Calculated properties

- Cs2PbZn2Se3S [#8]: PBEsol+D3(BJ) calculated band gap 1.35 eV